| Formula | Space group | Case | Theory | Remark | Result |
|---|---|---|---|---|---|
| bixbyite In2O3 | Ia-3 | Re on In's site, on the In site with 6 O neighbours at a mean 2.19 Å, net spin 1 μB at charge +3 and 2 μB at charge +2 | DFT (r2SCAN) | from an extrapolated curve; such barriers missed their lab check, and real ones can be far lower | ΔE_b for electron capture, q = +3 (classical, from potential energy curves along the configuration coordinate) 0.01 eV; ΔE_b for e⁻ capture (Marcus), initial charge state +3 0.01 eV |
| polar orthorhombic hafnium dioxide | Pca2₁, #29 | point defect C_O, on the O site with 4 Hf neighbours at a mean 2.18 Å, net spin 0 μB at charge +2 and 1 μB at charge +1, in a metastable form at charge +2 | DFT (r2SCAN) | such barriers missed their lab check, and real ones can be far lower | ΔE_b for electron capture, q = +2 (classical, from potential energy curves along the configuration coordinate) 0.66 eV; ΔE_b for e⁻ capture (Marcus), initial charge state +2 0.64 eV; classical hole-capture energy barrier from the crossing of the configuration-coordinate curves, initial charge +1 0.10 eV; Marcus hole-capture barrier, q = +1 0.06 eV |
| 3C-silicon carbide | F-43m, #216 | point defect Ru_Si, net spin 1 μB at charge +1 and 0 μB at charge 0 | HISS | from an extrapolated curve; such barriers missed their lab check, and real ones can be far lower | classical hole-capture energy barrier from the crossing of the configuration-coordinate curves, initial charge 0 0.59 eV |
| 2H-aluminum nitride | - | point defect Pt_Al, net spin 1 μB at charge +2 and 2 μB at charge +1 | HISS | from an extrapolated curve; such barriers missed their lab check, and real ones can be far lower | classical hole-capture energy barrier from the crossing of the configuration-coordinate curves, initial charge +1 0.02 eV |
| beta-Si3N4 | P63/m | P on Si's site next to a vacancy of N, on the N site with 3 Si neighbours at a mean 1.74 Å, net spin 0 μB at charge -2 and 1 μB at charge -3 | DFT (r2SCAN) | it has rearranged away from the named sites; such barriers missed their lab check, and real ones can be far lower | ΔE_b for electron capture, q = -2 (classical, from potential energy curves along the configuration coordinate) 0.01 eV; ΔE_b for e⁻ capture (Marcus), initial charge state -2 0.03 eV |
| zincblende cadmium telluride | F-43m, #216 | point defect Pb_Cd, net spin 1 μB at charge +1 and 0 μB at charge 0 | HISS | from an extrapolated curve; such barriers missed their lab check, and real ones can be far lower | ΔE_b for electron capture, q = +1 (classical, from potential energy curves along the configuration coordinate) 0.85 eV |
| diamond cubic silicon | Fd-3m, #227 | Cᵢ–Fᵢ center, net spin 1 μB at charge 0 and 0 μB at charge -1 | DD-r2SCAN | such barriers missed their lab check, and real ones can be far lower | ΔE_b for electron capture, q = 0 (classical, from potential energy curves along the configuration coordinate) 0.24 eV; ΔE_b for e⁻ capture (Marcus), initial charge state 0 0.23 eV; Marcus hole-capture barrier, q = -1 1.00 eV |
| HfZrO4 | Pc | Rh on Hf's site, net spin 0 μB at charge -1 and 1 μB at charge -2 | DD-r2SCAN | a lower electronic state was found; from an extrapolated curve; such barriers missed their lab check, and real ones can be far lower | ΔE_b for electron capture, q = -1 (classical, from potential energy curves along the configuration coordinate) 0.17 eV |
| tetragonal strontium titanium oxide | I4/mcm, #140 | point defect Ru_Ti, net spin 2 μB at charge 0 and 1 μB at charge -1 | HISS | the carrier changes its orbital on the way; depends on the cell's size; may include a distortion of the host itself; from an extrapolated curve; such barriers missed their lab check, and real ones can be far lower | ΔE_b for electron capture, q = 0 (classical, from potential energy curves along the configuration coordinate) 0.04 eV; classical hole-capture energy barrier from the crossing of the configuration-coordinate curves, initial charge -1 0.93 eV |
| α-aluminium oxide | - | point defect Pt_Al, net spin 1 μB at charge +2 and 0 μB at charge +1 | DD-r2SCAN | such barriers missed their lab check, and real ones can be far lower | classical hole-capture energy barrier from the crossing of the configuration-coordinate curves, initial charge +1 0.01 eV; Marcus hole-capture barrier, q = +1 0.02 eV |
| α-quartz germanium oxide | P3₁21, #152 | point defect S_O, net spin 1 μB at charge +1 and 0 μB at charge 0 | DFT (r2SCAN) | the same atoms are lower as another defect; such barriers missed their lab check, and real ones can be far lower | ΔE_b for electron capture, q = +1 (classical, from potential energy curves along the configuration coordinate) 1.66 eV; ΔE_b for e⁻ capture (Marcus), initial charge state +1 1.95 eV; classical hole-capture energy barrier from the crossing of the configuration-coordinate curves, initial charge 0 0.00 eV; Marcus hole-capture barrier, q = 0 0.00 eV |
| β-Ga2O3 | C2/m | Hf on Ga's site next to a vacancy of O, on the Ga site with 6 O neighbours at a mean 2.00 Å and the O site with 3 Ga neighbours at a mean 1.87 Å, net spin 1 μB at charge +2 and 0 μB at charge +1, in a metastable form at charge +2 | HISS | one charge is never the lowest (negative U); the pair isn't bound at some charges; such barriers missed their lab check, and real ones can be far lower | ΔE_b for electron capture, q = +2 (classical, from potential energy curves along the configuration coordinate) 0.42 eV; ΔE_b for e⁻ capture (Marcus), initial charge state +2 0.43 eV |
| zircon-type ZrSiO₄ | - | point defect V_Si, net spin 1 μB at charge -3 and 0 μB at charge -4 | HISS | one charge is never the lowest (negative U); from an extrapolated curve; such barriers missed their lab check, and real ones can be far lower | classical hole-capture energy barrier from the crossing of the configuration-coordinate curves, initial charge -4 0.51 eV |
| rocksalt magnesia | - | point defect Au_Mg, net spin 1 μB at charge +2 and 2 μB at charge +1 | HISS | the spin is unsure; a lower electronic state was found; from an extrapolated curve; such barriers missed their lab check, and real ones can be far lower | classical hole-capture energy barrier from the crossing of the configuration-coordinate curves, initial charge +1 0.01 eV |
| wurtzite gallium(III) nitride | - | Fe_Ga–Fᵢ center, net spin 4 μB at charge 0 and 5 μB at charge -1 | DD-r2SCAN | the same atoms are lower as another defect; from an extrapolated curve; such barriers missed their lab check, and real ones can be far lower | classical hole-capture energy barrier from the crossing of the configuration-coordinate curves, initial charge -1 0.14 eV |
| diamond-cubic Ge | Fd-3m | P on Ge's site next to P on Ge's site, net spin 0 μB at charge +2 and 1 μB at charge +1 | DD-r2SCAN | the pair isn't bound at some charges; from an extrapolated curve; such barriers missed their lab check, and real ones can be far lower | ΔE_b for electron capture, q = +2 (classical, from potential energy curves along the configuration coordinate) 0.13 eV; ΔE_b for e⁻ capture (Marcus), initial charge state +2 0.04 eV; Marcus hole-capture barrier, q = +1 0.05 eV |